First-principles data

With DFT-LDA, we obtain for (Li, Zr)-codoped w-GaN with Li on 4.17% and Zr on 8.33% of cation sites (cell and ions relaxed to zero stress, single Ga42Zr4Li2N48 SQS cell) (remark: not checked against measurements) a piezoelectric coupling coefficient k_t^2 of 3.5 %.